First-principles data

[PBEsol on HSE06 geometries] diamond (C), substitutional Mg dopant complexed with a substitutional Si dopant, charge +1, spin 1/2, about Cs symmetry, nucleus: C with 3 C at 1.47 to 1.66 Å and 1 Mg at 1.82 Å, 2.97 Å from the atom with the most spin, mean of 2 alike (remark: probably depends on the cell's size): isotropic ¹³C hyperfine coupling a = 4.82 MHz, axial ¹³C hyperfine coupling b (A∥ = a + 2b) = 4.31 MHz, net spin on the atom (in its Voronoi cell) = 0.034 electrons
[DFT (r2SCAN)] ZrHfO4 (Pc, #7), Mg on the Hf site complexed with Ti on the Hf site, polar orthorhombic phase, Hf and Zr in alternate (001) planes, charge -2, atom: O with 1 Ti at 1.80 Å, 1 Zr at 2.21 Å and 1 Mg at 2.30 Å, 1.8 Å from the defect: Bader charge of O (ground state) = -1.21 e, change in the Bader charge of O (from the perfect crystal) = 0.11 e
[r2SCAN-D4/SMD//B3LYP-D4] neutral Si–O bond hydrolysis in SiH2(GeH3)–OH (SiGe cluster model) in water, associative mechanism, in pure water, 3 extra water molecules treated explicitly (remark: this method missed its lab check): Gibbs energy barrier at 25 °C (largest rise from the reactants or any minimum reached first) = 77.8 kJ/mol, log10 of the Eyring rate per bond in s⁻¹ (25 °C, in pure water) = -0.8
[ωB97M-V/SMD//B3LYP-D4] H2PO4⁻-mediated Si–N bond breaking in the Si(OH)2F-NHSiH3 cluster model of silicon nitride in water, associative attack at 1 molar etchant, with 3 more water molecules included explicitly (remark: this method missed its lab check): Gibbs energy of the reactant complex relative to the separated reactants (25 °C) = 1.1 kJ/mol, Gibbs energy of the first transition state relative to the separated reactants (Si-O forms, 25 °C) = 15.2 kJ/mol, Gibbs energy of the first intermediate relative to the separated reactants (adduct, 25 °C) = 6.3 kJ/mol, Gibbs energy of the second transition state relative to the separated reactants (H transfer, 25 °C) = 39.0 kJ/mol, Gibbs energy of the second intermediate relative to the separated reactants (adduct, 25 °C) = 0.4 kJ/mol, Gibbs energy of the third transition state relative to the separated reactants (Si-N breaks, 25 °C) = 6.7 kJ/mol
[HISS] Si2N2O (Cmc21), N on O's site, net spin 2 μB at charge +1 and 1 μB at charge 0, in a metastable form at charge 0 (remark: such values missed their lab check): relaxation energy (charge +1, from the geometry of charge 0) = 1.08 eV, Huang Rhys factor (charge +1, from the geometry of charge 0) = 18, effective phonon energy (charge +1, along the +1/0 configuration coordinate) = 51 meV, relaxation energy (charge 0, from the geometry of charge +1) = 1.24 eV, Huang Rhys factor (charge 0, from the geometry of charge +1) = 20, effective phonon energy (charge 0, along the +1/0 configuration coordinate) = 56 meV
[rev-vdW-DF2] unmodified tantalum (110), ordered monolayer of C6H6O (R-OH → RO* + ½ H2, R = phenyl), surface density 4.35 molecules per nm², 2 in each cell (remark: this kind of calculation missed its lab check; a ring has leant over, and binds through its carbons): monolayer thickness (from the uncoated surface's top atom to the molecules', not counting H) = 4.1 Å
[LAK on r2SCAN geometries] amorphous multicomponent oxide with In, Ga and Zn cations in a mole ratio of 5:1:6, O atom (of a hydroxyl; neighbours Zn at 2.05 Å (which has 4 O), In at 2.18 Å (6 O), In at 2.22 Å (5 O); H at 1.020 Å; 1.02 Å from the defect) at interstitial H (charge +1; as a hydroxyl; nearest metals Zn at 2.2 Å, In at 2.5 Å, Zn at 2.5 Å, In at 2.5 Å and In at 2.6 Å) (remark: such values missed their lab check; a learned potential made the glass): quadrupole coupling C_Q of ¹⁷O = -3.67 MHz, field-gradient asymmetry η = 0.34
[DFT (r2SCAN)] polar orthorhombic (Pca21) ZrO2 with Lu on 6.25% of the cation sites and compensating vacancies on 1.56% of the O sites, clamped to the polar phase's (111) plane at -2% biaxial strain, in its own lowest orientation, one quasi-random Zr30Lu2O63 cell (remark: not checked against measurements): energy relative to the polar Pca21 film = -0.8 meV per formula unit
[DD-RSH-CAM] CdMg3Te4 (P-43m, #215), Pb on the Mg site, ordered alloy (remark: spin-orbit coupling matters here, and is left out): transition level above valence band (+2/+1) = 0.63 eV, transition level below conduction band (+2/+1) = 2.72 eV, transition level above valence band (+1/0) = 1.14 eV, transition level below conduction band (+1/0) = 2.21 eV
[PBE0-D3(BJ)/SMD//B3LYP-D4 with no outer waters] aqueous conversion of [VF2(OH)2(H2O)2]⁻ (distorted octahedral, triplet) to [VF2(OH)2(H2O)]⁻ (trigonal bipyramidal, triplet), any H2O consumed or released counted as liquid water (remark: not checked against measurements): standard Gibbs energy change at 25 °C = -16.6 kJ/mol
[HSE06 on r2SCAN geometries] indium gallium oxide (amorphous, 3 In per 1 Ga), In atom (bonded to 6 O; 2.66 Å from the defect) at interstitial H (charge -1; as a hydroxyl; nearest metals In at 2.6 Å, In at 2.6 Å, In at 2.7 Å, In at 2.7 Å and In at 3.1 Å) (remark: such values missed their lab check, which had only other elements; a learned potential made the glass; metals trap two of the electrons, and in HSE06 such forms are almost never as stable as charge +1; includes a lasting rearrangement of the glass): quadrupole coupling C_Q of ¹¹⁵In = 164 MHz
[DFT (r2SCAN)] InGaZnO4 (P2/m), W on In's site next to Zn on Ga's site, with its cations ordered, on the In site with 6 O neighbours at a mean 2.19 Å, net spin 0 μB at charge +2 and 1 μB at charge +1 (remark: from an extrapolated curve; such barriers missed their lab check, and real ones can be far lower): classical capture barrier from the configuration-coordinate curves (electron capture at charge +2) = 0.20 eV, Marcus capture barrier (electron capture at charge +2) = 0.14 eV, Marcus capture barrier (hole capture at charge +1) = 0.11 eV